First-principles data

| Formula | Space group | Case | Theory | Remark | Result |
|---|---|---|---|---|---|
| WPt2S3Se3 | Cm, monoclinic | - | HSE12 | - | theoretical band gap 0.00 eV |
| Cr4VSe8 | P-3m1 | - | PBEsol | - | calculated density 6.049 g/cm³; ⟨dNN⟩ 2.478 Å; a 7.085 Å; length of lattice vector c 5.624 Å; average distance from the V site to its 8 nearest neighbors 2.596 Å |
| 2H-TaS2 | P63/mmc | - | MACE-MPA-0 (machine-learned potential) | doubtful: it includes the strain energy of another functional's geometry | energy relative to the P42/mnm phase -170.8 meV/atom |
| TaNi4 | R-3m, rhombohedral | - | PBEsol | - | elastic stiffness c13 125.8 GPa; elastic stiffness c33 387.2 GPa; elastic stiffness c44 73.61 GPa; maximum local spin moment 0.603 μ_B; Poisson's ratio (Voigt–Reuss–Hill average) 0.349; vL (polycrystal) 5.063 km s⁻¹ |
| Al3PBi2 | P4/mmm, tetragonal | - | PBEsol | - | ΔHf 0.14 eV per atom |
| SrCa3Mg4 | P4/mmm | - | HISS | - | theoretical band gap 0.00 eV |
| ordered Sr0.5Ca0.5F2 | Cmcm, orthorhombic | - | PET-OMat-S (machine-learned potential) | - | mean atomic volume 18.5 A^3/atom |
| RuPtAg2Al4 | P4mm, tetragonal | - | HSE06 | - | mean atomic volume 14.9 A^3/atom |
| PdCd | Pm-3m, cubic | in the PdIn lattice | MVS | doubtful | average electron speed at the Fermi level 8.164 10⁵ m/s |
| Ti5Te4 | I4/m, tetragonal | - | PBEsol | - | mean density of states in a window of roughly ±0.2 eV centred on EF 0.739 states/eV per atom |
| MgPt2Ni | P4/mmm, tetragonal | antiferromagnetic order between adjacent (100) planes | HSEsol | - | magnetization M 0.00 Bohr magnetons per atom |
| Y5Ti3Sb8 | R-3m, rhombohedral | - | r2SCAN | - | calculated density 6.094 g/cm³; ⟨dNN⟩ 2.930 Å; a 8.428 Å; length of lattice vector c 20.76 Å; average distance from the Ti site to its 6 nearest neighbors 2.873 Å |
| Hg2ZnSe2Te | I-4m2 | - | Stillinger-Weber (force field) | - | mean atomic volume 27.8 A^3/atom |
| Tl3MnCl5 | I4/mcm, tetragonal | - | r2SCAN | - | mean atomic volume 28.8 A^3/atom |
| RuIrNi3Al5 | Cm, monoclinic | - | HSE06 | - | theoretical band gap 0.00 eV |
| Sr4As2ClBr | P1, triclinic | - | PBEsol | doubtful: it relaxed to a cell whose proportions differ from the given one's by over 8% | mean atomic volume 31.2 A^3/atom |
| In5N3As2 | C2 | - | PET-OMat-S (machine-learned potential) | - | ΔHf 0.04 eV per atom |
| TaCo2Ni | I-4m2, tetragonal | +4.5% shear, axes [100] and [001] | HSE06 | - | theoretical band gap 0.00 eV |
| W2NiAl3 | R-3m, rhombohedral | - | SevenNet-0 (machine-learned potential) | - | elastic stiffness c44 70.90 GPa; Poisson's ratio (Voigt–Reuss–Hill average) 0.328; vL (polycrystal) 5.383 km s⁻¹; polycrystalline transverse sound velocity 2.726 km s⁻¹; θD from elastic constants 378.7 K |
| C6BrI2N3O6 | C2, monoclinic | - | HISS+SOC | - | theoretical lowest direct bandgap 3.417 eV |
| Cd5ZnS2Te4 | P3m1, trigonal | - | Stillinger-Weber (force field) | - | B0 49 GPa |
| NaAg3HfS4 | Imm2 | - | HSE06 | - | theoretical band gap 2.35 eV |
| GaInPAs | Pmm2 | - | HSE06 | - | d_max from P to its first coordination shell 2.543 Å |
| C2H8MgN2O4S2 | P2_1/c, monoclinic | P = 8 GPa | HSE06+BSE | - | electron–hole binding energy of the lowest direct excitonic state 1.752 eV; refractive index n at 589 nm with electron-hole interaction 1.888 |
| C12H10Cl2HgN2O4 | P-1 | -4.5% biaxial strain in the (001) plane, other dimensions held | LDA | doubtful | reciprocal of the direction-averaged inverse hole effective mass 2.708 m_e |
| TiPt3Al5 | Imm2, orthorhombic | - | MS2 | - | theoretical band gap 0.00 eV |
| Sc3ZrIn2C2 | P-3m1 | - | r2SCAN | - | mean atomic volume 18.6 A^3/atom |
| TlYbBr3 | Pm-3m, cubic | in the CsYbBr3 lattice | DD-PBE0 | 4f levels left out | theoretical lowest direct bandgap 5.645 eV |
| MoTlOCl4 | C2, monoclinic | - | r2SCAN | doubtful: it includes the strain energy of another functional's geometry | ΔHf -1.38 eV per atom |
| Nb3Al2Mo4 | P-3m1, trigonal | uniaxial strain ∥ [1-100]: -4.5% | TASK | - | mean density of states in a window of roughly ±0.2 eV centred on EF 0.533 states/eV per atom |
| FePt2Ga | I4/mmm, tetragonal | - | WC | - | mean atomic volume 14.1 A^3/atom |
| K4CuBr5 | R3m, rhombohedral | - | LDA | doubtful: it relaxed to a cell whose proportions differ from the given one's by over 8% | mean atomic volume 35.2 A^3/atom |